Within PBEsol, TbTeF [P4/nmm, no. 129] is found to have a density of 8.350 g/cm³, a mean distance to the nearest neighbour of 2.692 Å, a lattice constant a of 4.016 Å, a lattice constant c of 7.535 Å and a mean distance from the Te site to its 13 nearest neighbours of 3.339 Å.
Within r2SCAN+rVV10, A15 Nb3Pt [Pm-3n] is found to have a formation energy of -0.46 eV per atom.